DFT results

We ran transition-state theory on HSE06-D3(BJ)//r²SCAN+rVV10 on the reaction [C2H3O2]* + MoF6 → F* + [C2H3O2]MoF5* at a full inhibitor layer of acetic acid (bound by AcOH + OH* → C2H3O2* + H2O; 5.4 per nm²) on amorphous Al2O3 with 7.2×10¹⁴ OH/cm² (1.11 nm² supercell, gas pressure 10 Pa) (remark: not checked against measurements; from a constrained structure, not a true saddle; one patch of a glass that a learned potential made; the constraint may raise the top; the reference layer relaxed to a lower form; the slab has a lower form; with estimated vibrations) and found that its log10 of the rate constant from the adsorbed state in s⁻¹ at 400 °C is -6.6.

We ran HSE06 on a defect of charge +2 consisting of holes self-trapped as a peroxide in an amorphous oxide of indium, gallium and zinc in the atomic ratio 2:1:1 (within a few Å of an O site at EV, initially d(O–Ga) = 1.84 Å and d(O–Zn) = 1.87, 1.89 Å, EF = EC, vs. pristine film) (remark: a learned potential made the glass; not checked against measurements, and a related check on crystals missed; one site in one model) and found that its energy of formation for charge state +2 is 2.55 eV.